Calculated properties

PBEsol on HSE06 geometries gives the Ba_Hf-Ta_Hf associate in baddeleyite-type HfO₂ (charge -2, spin 1/2, about C1 symmetry, nucleus: Hf with 7 O at 2.04 to 2.23 Å, 3.38 Å from the atom with the most spin) (remark: hardly checked against measurements for such a metal; the isotropic part lacks core polarization) an isotropic ¹⁷⁷Hf hyperfine coupling a of 24.1 MHz and an axial ¹⁷⁷Hf hyperfine coupling b (A∥ = a + 2b) of -0.43 MHz.